Simulation summary

formula; symmetry; case; functional; remark; result
MgFe2O4; Imma; (110) surface, ending in half a plane of Fe over MgFeO4; r2SCAN+U; -; surface energy 1.5 J/m^2
ordered GeSe₀.₅S₀.₅; P2₁/m; neutral Va_Ge, lattice site 2e, (x, y, z) = (0.36, 0.25, 0.88), at the Ge-rich chemical potential; r2SCAN+rVV10; -; "unrelaxed formation energy E_f 1.76 eV; ΔM_tot 0.0 μ_B"
ordered Mg₀.₅Zn₀.₅Se; Pna2₁; Va_Zn; r2SCAN+rVV10 with HSE06 band edges; further charges may be stable; "charge-state transition level (-1/-2) referenced to the VBM 1.54 eV; charge-state transition level (-1/-2) under the CBM 1.58 eV"
m-ZrO₂; -; Cl_O-F_O complex; DFT (r2SCAN); -; "metastable charge-state transition level (+4/+3) referenced to the VBM -0.47 eV; metastable charge-state transition level (+3/+2) referenced to the VBM -0.37 eV"
defect chalcopyrite ZnGa₂Te₄; -; Al_Zn, at the defect's most favorable μ limit; r2SCAN+rVV10 with HSE06 band edges; further charges may be stable; energy of formation for net charge +1 with the electron chemical potential at the VBM -0.64 eV
BN; F-43m; C on B's site next to C on B's site; DFT (r2SCAN); -; "metastable charge-state transition level (-1/-2) referenced to the VBM 4.63 eV; metastable charge-state transition level (-2/-3) referenced to the VBM 5.02 eV"
PrHo3S6; P21/m; N on S's site, site 2e at 0.39 0.25 0.56, in the growth that favours it most; r2SCAN with HSE06 band edges; further charges may be stable; "energy of formation for net charge +1 with the electron chemical potential at the VBM 2.86 eV; energy of formation for net charge 0 with the electron chemical potential at the VBM 2.17 eV; energy of formation for net charge -1 with the electron chemical potential at the VBM 2.37 eV"
K₃DyAs₂S₈(010) surface; C2/c; terminated by half a layer of K over KS₂, from the bulk band edges; hybrid DFT (HSE06); 4f levels left out; E_vac − E_CBM 2.5 eV
beta-GaS; P63/mmc; Br on S's site; hybrid DFT (HSE06); -; "charge-state transition level (+1/0) referenced to the VBM 1.72 eV; charge-state transition level (+1/0) under the CBM 0.68 eV; charge-state transition level (0/-1) referenced to the VBM 1.98 eV; charge-state transition level (0/-1) under the CBM 0.42 eV"
ordered Hf₀.₅Zr₀.₅O₂; Pc; Ag hopping between interstitial positions, ordered ferroelectric, +2 charge state, unpaired electrons: 1; hybrid DFT (HSE06); -; barrier to migration in the [1 0 0] direction 1.47 eV
TaS₄(10-1) surface; C2/c; terminated by S over 2 S and S, from the bulk band edges; r2SCAN+rVV10; -; E_vac − E_VBM 4.6 eV
sigma-phase Ta₂Al(100) surface; -; terminated by Al over 2 Ta; DFT (r2SCAN); -; azimuthally averaged tensile surface stress 2.2 N/m
kawazulite (Bi₂Te₂Se); -; neutral Va_Te, Te-rich regime; r2SCAN+rVV10; -; "unrelaxed formation energy E_f 2.03 eV; ΔM_tot 0.0 μ_B"
CuAl0.633Sc0.367O2; P63/mmc; random alloy; hybrid DFT (HSE06); -; theoretical band gap Eg 3.5 eV
nordenskiöldine (CaSn(BO₃)₂); -; Li_Ca; hybrid DFT (HSE06); further charges may be stable; "charge-state transition level (0/-1) referenced to the VBM 0.85 eV; charge-state transition level (0/-1) under the CBM 5.03 eV"
TbBi2O4Br; P4/mmm; (102) surface, ending in O over O and Bi; DFT (r2SCAN); -; Δz of surface O (positive away from the slab center) -0.28 angstrom